{"compound": "fcc Cu Σ5(310)[001] symmetric tilt grain boundary with substitutional Ni", "system": "nickel at an areal density of one atom per 0.20 nm² of interface, tensile loading normal to the interface at 0 K, no transverse strain allowed, 40-site bicrystal with a minimum width of 3.6 Å and interfaces 12 Å apart", "method": "DFT-r2SCAN", "remark": "not checked against measurements; the boundary hardly binds this guest, so it's unlikely to reach this coverage; usually a few % past an instability", "ideal tensile strength (the highest normal stress) [GPa]": 16.6}
{"compound": "Pb replacing Au at the Σ7 (321)[-111] symmetrical tilt grain boundary in face-centred cubic Au", "system": "lead at an areal density of one atom per 0.32 nm² of interface, tensile loading normal to the interface at 0 K, no transverse strain allowed, 44-site bicrystal with a minimum width of 5.1 Å and interfaces 12 Å apart", "method": "RPBE", "remark": "not checked against measurements; a rearranged structure's, as its atoms slid first; usually a few % past an instability", "ideal tensile strength (the highest normal stress) [GPa]": 5.1}